Computed values

According to r2SCAN ΔSCF on r2SCAN+rVV10 geometries, an N atom (bonded to 2 C and Hf, and to Ta of the surface; one of 3 alike) of intact adsorbed HfCp(NMe2)3 on bare, distorted (100) surface of cubic TaN (at a coverage of 0.65/nm²) (remark: not checked against measurements; the thin slab distorts; the surface is metastable, as it has a lower form; the slab is probably too thin, so it may be 0.4 eV off; a bond of the surface opens) has a shift in nitrogen 1s binding energy from that of nitrogen bonded to 2 C and Hf in cyclopentadienyltris(dimethylamido)hafnium vapour, on adding the work function of the surface without the adsorbate of -0.64 eV, an initial-state part of the N 1s shift (relative to N bonded to 2 C and Hf in gaseous HfCp(NMe2)3, after adding the adsorbate-free surface's work function) of 1.31 eV and a final-state (screening) part of the N 1s shift (relative to N bonded to 2 C and Hf in gaseous HfCp(NMe2)3, after adding the adsorbate-free surface's work function) of -1.95 eV.
At the LAK + Boltzmann transport with a constant mean free path level, ScZn2 in P6_3/mmc (geometry optimized at the r²SCAN level) (remark: not checked against measurements) shows a transverse Lorentz-force magnetoresistance Δρ/ρ (mean over three axes, B × MFP = 100 T nm) of 4.4 %, a transverse Lorentz-force magnetoresistance Δρ/ρ (mean over three axes, B × MFP = 1000 T nm) of 76 %, a longitudinal orbital MR ratio [ρ(B) − ρ(0)]/ρ(0) at Bℓ = 100 T nm, three-axis mean of 2.3 % and a longitudinal orbital MR ratio [ρ(B) − ρ(0)]/ρ(0) at Bℓ = 1000 T nm, three-axis mean of 31 %.
According to DFT-r2SCAN, an O atom (bonded to 4 In; 3.05 Å from the defect) at an O vacancy holding one H (charge +1; as H on metal; the missing O was bonded to 3 In; nearest metals In at 2.0 Å, In at 2.1 Å, In at 2.2 Å, In at 3.2 Å and Ga at 3.6 Å) in amorphous In-Ga-Zn oxide (In:Ga:Zn = 3:1:1) (remark: such values missed their lab check; a learned potential made the glass) has an oxygen-17 quadrupolar coupling C_Q of 1.56 MHz and an EFG asymmetry parameter η of 0.53.
According to detailed balance with unit sticking on RPBE//rev-vdW-DF2, NO on the mixed aluminum/iridium-terminated IrAl (110) surface (remark: the same calculation in rev-vdW-DF2 missed its lab check on binding energies) has a log10 k_des (s⁻¹) at 200 °C of 0.1, a log10 k_des (s⁻¹) at 300 °C of 2.9 and a log10 k_des (s⁻¹) at 400 °C of 4.8.
According to r2SCAN on r2SCAN+rVV10 geometries, one Kr atom in densified amorphous SiO2 (at one cell's lowest site, centred 2.73 Å from the nearest atom of the undisturbed glass, closest contact Kr to O 2.93 Å) (remark: not checked against measurements; the glass is a bond-switching model) has an E_sol (vs. free gas, < 0 if bound) of 0.56 eV.
According to harmonic transition-state theory on RPBE//rev-vdW-DF2, B2* → 2 B* on Co/Si-terminated CoSi(100) (remark: the surface itself rearranges; the saddle has no imaginary mode on a rigid slab; a lower path, on which other bonds change too, may exist; the barrier may be far too high, as the path may not begin at the reactant's lowest pose) has a log10(k_f/s⁻¹) at 200 °C of -7.5, a log10(k_f/s⁻¹) at 300 °C of -3.9 and a log10(k_f/s⁻¹) at 400 °C of -1.4.
According to PBEsol ΔSCF on r2SCAN+rVV10 geometries, a C atom (bonded to O and 2 C, and to O of the surface) of intact adsorbed hexafluoroacetylacetone (enol) on InGaZnO4 (amorphous, bare surface) (at a coverage of 0.86/nm²) (remark: not checked against measurements; one small patch, and a learned potential made the glass; at best metastable, as a reacted form is lower; a bond of the surface opens) has a C 1s BE shift from the C site in an isolated Hhfac molecule coordinated to O and 2 C (adjacent non-hydrogen atoms at 1.31, 1.36 and 1.52 Å) of 0.18 eV.
According to DFT-r2SCAN, two H at a single O vacancy site in amorphous In Ga Zn oxide with In, Ga and Zn in the atomic ratio 5:1:6 (averaged across sites) (remark: a learned potential made the glass; not checked against measurements) has an insertion energy per H into the vacancy from H2 gas, empty charge state 0, filled charge state 0, E_F = CBM (negative means favourable) of 0.19 eV and an insertion energy per H into the vacancy from H2 gas, empty charge state +2, filled charge state 0, E_F = CBM (negative means favourable) of 0.52 eV.
According to DFT-HSE06, a H(i)-H(i) pair in 2H-moly disulfide (2H polytype, at the measured lattice, charge 0, Ci symmetry, local vibrational mode: the 2nd highest of 4, mainly a rattling of the whole H2 molecule) has a harmonic frequency of 710 cm-1.
According to PBE0-D3(BJ)/SMD//B3LYP-D4, the aqueous cleavage of the Si-Si bond of SiH2(OH)-SiH2OH (a cluster model of silicon) by HF2⁻ (3 further explicit waters, etchant at 1 mol/L, associative path) (remark: this method missed its lab check) has a maximum Gibbs energy rise from the reactants or any minimum to a later transition state at 25 °C of 68.6 kJ/mol and a log₁₀(k_TST/s⁻¹) per bond (25 °C, [etchant] = 1 M) of 0.8.
According to PBE0-D3(BJ)//ωB97X-D3(BJ), the gas-phase dissociative ionization e⁻ + AlH(SH) → Al(SH)⁺ + H + 2 e⁻ (remark: not checked against measurements) has a reaction threshold energy from thermochemistry at 0 K of 10.27 eV.
At the DFT-PBEsol level, polar o-phase (Pca21) Hf0.5Zr0.5O2 containing uncompensated O vacancies at a site concentration of 3.12% ((001)-oriented film at 0% biaxial strain, single Hf16Zr16O62 special quasirandom structure) (remark: not checked against measurements) shows a mean static relative permittivity at constant strain of 24.1, a κ along the surface normal of the film (static, fixed strain) of 24.4, a one third of the trace of the optical dielectric tensor of 5.81, a long-axis (a) static dielectric constant, strain-clamped of 21.6, a low-frequency dielectric constant along [010], clamped cell of 26.4 and an ε_33^S (static, polar axis c) of 24.4.